Simulation summary

Formula; Space group; Theory; Result
BaMgSi; P4/nmm; r2SCAN meta-GGA; "spectral bandwidth of optical hyperbolicity 0.00 eV; C* 3; L* 76; red–green coordinate a* -2; b* 3; solar absorptivity of a planar surface 56 %"
ScCd3; P63/mmc; r2SCAN meta-GGA; "spectral bandwidth of optical hyperbolicity 0.00 eV; C* 6; L* 78; red–green coordinate a* 1; b* 6; plasma energy (minimum over polarisation directions) 4.45 eV"
Na11Hg2Cd2; Cmm2; r2SCAN meta-GGA; "spectral bandwidth of optical hyperbolicity 0.00 eV; C* 5; L* 91; red–green coordinate a* 0.00; b* 5; plasma energy (minimum over polarisation directions) 3.93 eV"
PtTe; P63/mmc; r²SCAN+rVV10; "spectral bandwidth of optical hyperbolicity 0.00 eV; C* 14; L* 87; red–green coordinate a* -8; b* 12; plasma energy (minimum over polarisation directions) 6.33 eV"
PtZnSb; F-43m; r2SCAN meta-GGA; "spectral bandwidth of optical hyperbolicity 0.00 eV; C* 4; L* 71; red–green coordinate a* 4; b* -1; plasma energy (minimum over polarisation directions) 6.65 eV"
CsIr2As2; I4/mmm; r²SCAN+rVV10; "spectral bandwidth of optical hyperbolicity 0.23 eV; C* 4; L* 68; red–green coordinate a* -4; b* -2; plasma energy (minimum over polarisation directions) 1.70 eV"
PtCu3Al8; Pm-3m; r2SCAN meta-GGA; "spectral bandwidth of optical hyperbolicity 0.00 eV; C* 30; L* 70; red–green coordinate a* 29; b* -6; plasma energy (minimum over polarisation directions) 7.24 eV"
CaIn2Bi; P4/mmm; r²SCAN+rVV10; "spectral bandwidth of optical hyperbolicity 0.00 eV; C* 4; L* 88; red–green coordinate a* 2; b* 3; plasma energy (minimum over polarisation directions) 6.20 eV"